## Cd<sub>4</sub>Mg<sub>2</sub>Se<sub>5</sub>Te (P3m1), at a pressure of 0.5 GPa
r2SCAN results
volume: 28.8 Å3/atom